Simulation summary

Q: What does PBE+D3(BJ) give for a sheet of PbTiBr6 (R3) (1 layer)?
A: The valence band maximum below the vacuum level is 6.75 eV.

Task: estimate the DFT (LDA) result for the β-Ge₃N₄(0001) surface (6.2 Å thick).
Answer: valence band maximum below the vacuum level 6.34 eV

Q: What does DFT-PBE give for an isolated sheet of Pt2 Se3 Te1 (remark: doubtful)?
A: The valence band maximum below the vacuum level is 5.50 eV.

Task: estimate the revPBE result for the (100) surface of LaBiOSe2 (P4/nmm) (8.2 Å film).
Answer: valence band maximum below the vacuum level 4.84 eV